Computed values

HSE run on monoclinic HfO2 (space group P21/c), Zr on Hf's site next to interstitial Cu, charge +2, spin 1/2, about C1 symmetry, nucleus: Zr with 7 O at 2.04 to 2.26 Å, part of the defect, 3.8 Å from the atom with the most spin (remark: hardly checked against measurements for such a metal; the isotropic part is numerically unsure by about 3 MHz; the isotropic part lacks core polarization) finished: a_iso(⁹¹Zr) = -1.38 MHz
GGA-PBEsol run on pristine Mo(110), band of the C-C stretch of CH bonded to two C and Mo (mixed with the bend of CH bonded to two C and two Mo; the highest in wavenumber of 3 such; 2 modes per cell) at the reacting site after the step aniline → NHPh* + H* (aniline dissociates at a bond to H), simulation cell of 1.1 nm² (remark: such values missed their lab check in r2SCAN+rVV10; the product may have lower forms) finished: intensity-weighted band centre (harmonic) = 1390 cm^-1